Computed values

crystal	space group	method	maximum local magnetic moment [μ_B]	saturation magnetisation μ_0M_s [T]	energy by which FM order is favored over the best competing order [meV per magnetic atom]
ReCaO3	Pnma	HSE06	1.35	0.00	-302